First-principles data

Task: estimate the PET-OMat-S (machine-learned potential) result for Sr₂MnPbTe₄ (space group No. 10) (remark: without LO-TO splitting).
Answer: maximum zone-center phonon frequency (no LO-TO splitting) 139 1/cm

Task: estimate the PBEsol result for Y2RhAgAl4 (space group Amm2).
Answer: lowest q = 0 optical phonon frequency ν_opt (minus sign if imaginary) 104.0 1/cm, electron-phonon mass enhancement parameter λ 0.348 and mean free path of electrons at 300 K 5.945 nm